First-principles data

[HSE06-D3//r2SCAN+rVV10] GaEt3 adsorbed on amorphous InGaZnO4 with 6.9 OH per nm², coverage 0.86 per nm², intact (remark: not checked against measurements; one small patch, and a learned potential made the glass; the surface is metastable, as it has a lower form): adsorption energy (negative if bound) = -1.56 eV
[r2SCAN+rVV10] OH-terminated MgO(111) with a bridging OH density of 13.1 nm⁻², C atom (bonded to 3 H and Al; one of 3 alike) of intact adsorbed AlMe3, surface concentration Γ = 1.09 nm⁻²: r(C-H) = 1.10 Å, r(C-Al) = 2.00 Å, vertical offset Δz from the highest non-H atom of the pre-adsorption surface = 2.9 Å
[transition-state theory on HSE06-D3(BJ)//r2SCAN+rVV10] clean silicon (001) surface with a 2×1 reconstruction, reaction SiH4(g) → SiH3* + H* (dissociative adsorption) at neighbouring atoms of two dimers in one row (bare Ge and bare Ge), lateral cell area of 2.36 nm² (remark: r2SCAN+rVV10 missed its lab check on barriers; a state with two lone dangling bonds may have a lower, spin-polarized form): log₁₀ of the rate of crossing the barrier from the gas, per free site, in s⁻¹, at p = 1 Torr and T = 400 °C = 1.4, log₁₀ of the rate of crossing the barrier from the gas, per free site, in s⁻¹, at p = 1 Torr and T = 600 °C = 1.8, log₁₀ of the rate of crossing the barrier from the gas, per free site, in s⁻¹, at p = 1 Torr and T = 800 °C = 2.1, log₁₀ of the rate of crossing the barrier from the gas, per free site, in s⁻¹, at p = 1 Torr and T = 1000 °C = 2.4, log10 of the rate coefficient in s⁻¹ for crossing the barrier out of the adsorbed state at 400 °C = 7.3, log10 of the rate coefficient in s⁻¹ for crossing the barrier out of the adsorbed state at 600 °C = 8.4
[r2SCAN + T-matrix and Boltzmann transport] monoclinic hafnium dioxide, Mo_Hf center, q = +2, defect density 1×10²⁰ cm⁻³, without phonon-carrier scattering (remark: this method missed its lab check on dopants that give free carriers; the defect's scattering is probably a little low; the host's anharmonic force constants fit less well than usual): mode-averaged phonon-defect scattering rate at ν = 1.5 THz = 1.6 ns⁻¹, mode-averaged phonon-defect scattering rate at ν = 2 THz = 5.4 ns⁻¹, mode-averaged phonon-defect scattering rate at ν = 3 THz = 30 ns⁻¹, mode-averaged phonon-defect scattering rate at ν = 4 THz = 53 ns⁻¹, mode-averaged phonon-defect scattering rate at ν = 6 THz = 72 ns⁻¹, mode-averaged phonon-defect scattering rate at ν = 8 THz = 120 ns⁻¹
[G0W0 from r2SCAN + r2SCAN relaxation energies] 2H-aluminum nitride, H_N center (remark: the host's gap may be too narrow; not converged with the cell's size; not checked against measurements): (+2/0) CTL above the VBM = 3.54 eV, (0/-1) CTL above the VBM = 5.30 eV
[HSE06 on r2SCAN+rVV10 geometries] MoSSe/WSe2 heterobilayer with AbA BcB stacking (top layer Se-Mo-S from the bottom up), stacking order: bottom → top, anions: uppercase, in-plane lattices: strained to match (remark: not checked against measurements): absolute Γ-point VBM position (referenced to the vacuum above) = -6.256 eV, layer 1 character of the valence-band maximum (bottom layer = 1) = 28 %, layer 2 character of the valence-band maximum (bottom layer = 1) = 72 %, vacuum-aligned CBM at K (top-side vacuum reference) = -4.592 eV, layer-resolved CBM weight (layer 1, numbered bottom to top) = 0.00 %, layer-resolved CBM weight (layer 2, numbered bottom to top) = 100 %
[LAK on r2SCAN geometries] bulk InAs (F-43m) in which 3.7% of the indium sites are occupied by beryllium (impurity density 6.6×10²⁰ cm⁻³), periodically repeated neutral impurity, at the pure host's r2SCAN+rVV10 lattice constants, SOC not included (remark: the same calculation in HSE06 missed its lab check): absorption-edge blueshift of the pristine host in the rigid-band approximation (RBA) at equivalent hole doping = 0.382 eV, optical mass m_opt of the pristine host in the rigid-band approximation (RBA) at equivalent hole doping = 0.494 m₀, bare plasma frequency ωp of the pristine host under rigid-band p-type doping to the same carrier density = 1.35 eV
[r²SCAN] Ca-doped ZnO (P63mc, 2.78% of Zn sites substituted, 1.2×10²¹ cm⁻³), ordered neutral dopants, r2SCAN lattice parameters of the pristine host, site symmetry 3m (remark: not checked against measurements): average Ca nearest-neighbor distance = 2.186 Å, smallest interatomic separation between Ca and its nearest neighbors (NN) = 2.177 Å, longest Ca nearest-neighbor bond length = 2.211 Å, displacement of the Ca atom from its ideal lattice site = 0.03 Å, ⟨dNN⟩ of the replaced atom in the pure host = 1.973 Å